Simulation summary

r2SCAN + one-dimensional multiphonon theory with HSE06 coupling predicts that Cr on Ga's site in β-Ga2O3 (space group C2/m) (on the Ga site with 4 O neighbours at a mean 1.84 Å, net spin 0 μB at charge +3 and 1 μB at charge +2) (remark: a lower electronic state was found; one charge would lose its carrier to a band; from an extrapolated curve; other routes probably dominate; such values missed their lab check badly, and real capture can be far faster) has a direct nonradiative multiphonon electron capture cross section at room temperature, initial charge state +3 of 1.7e-23 cm².
r²SCAN gives Vac_Ta-mediated Cu_Ta diffusion in Ta4N3 (space group #139) (an ordered alloy, rich limits set by the pure elements or spontaneous vacancies, ignoring other compounds) (remark: this method missed its lab check; diffusion in real samples may be far faster) an Ea for diffusion, equilibrium cv, Ta-rich of 4.36 eV and an Ea for diffusion, equilibrium cv, N-rich of 4.08 eV.
transition-state theory on r2SCAN+rVV10 gives the etch step (*Si)GeBr3 + H2O(g) → *SiH + GeBr3(OH)(g) (H2O breaking the last Ge-Si back bond) on (111)-oriented silicon in which every top surface atom carries one H atom (1.15 nm² cell) (remark: this method missed its lab check on barriers) a log10 reaction rate (s⁻¹ per free site, from gas, 1 Torr, 25 °C) of -32.0, a log10 reaction rate (s⁻¹ per free site, from gas, 1 Torr, 250 °C) of -17.2, a log10 reaction rate (s⁻¹ per free site, from gas, 1 Torr, 600 °C) of -9.1, a log10 of the elementary-step rate constant in s⁻¹ from the adsorbed state at T = 25 °C of -26.9 and a log10 of the elementary-step rate constant in s⁻¹ from the adsorbed state at T = 250 °C of -10.6.
harmonic transition-state theory on optB88-vdW//rev-vdW-DF2 gives cleavage of hydrogen from surface-bound CH3CC, with CH2CC and H both staying adsorbed, on TaSi2(10-12) terminated by silicon (remark: the same calculation in rev-vdW-DF2 missed its lab check on barriers) a log10 of the forward rate constant in s⁻¹ at 200 °C of -0.8, a log10 of the forward rate constant in s⁻¹ at 300 °C of 1.6, a log10 of the forward rate constant in s⁻¹ at 400 °C of 3.3 and a log10 kb (s⁻¹ per site, unit coverages) at 300 °C of 6.0.